Computed values

r²SCAN run on C12H28NiP2Se4 (space group P21/c) (remark: doubtful) finished: average electron effective mass = 2.49 m0
rev-vdW-DF2 run on As4Te3S3 (space group Cm) finished: atomic volume = 25.0 Å^3/atom
PBEsol run on Fe3Pd (space group Immm) finished: softest optical mode frequency at q = 0 (negative if unstable) = 127.9 1/cm
GAM run on barium yttrium antimonide (BaYSb) (space group I4/mmm, no. 139) finished: density of states N(E) averaged over approximately EF ± 0.2 eV = 1.419 states/eV per atom
r²SCAN+D3(BJ) run on C₇H₃IN₄ (space group P2₁, no. 4), at p = 4.5 GPa finished: longest center-to-vertex distance in the H coordination polyhedron = 1.078 Å, ΔV/V = -17.23 %
PET-OMAD-S (machine-learned potential) run on BaLuP₂O₈ (space group P3̄m1, no. 164), +2% (0001) biaxial strain finished: atomic volume = 15.8 Å^3/atom
PBEsol+DMFT run on silver cobalt tin sulfide (Ag₂CoSnS₄) (space group I4̄, no. 82) finished: largest local d moment surviving at long times in the paramagnet = 2.681 Bohr magnetons, largest instantaneous d-shell magnetic moment = 2.761 Bohr magnetons
MVS run on nickel antimonide (Ni₃Sb₄) (space group C2/m, no. 12), at p = 5 GPa finished: calculated band gap = 0.00 eV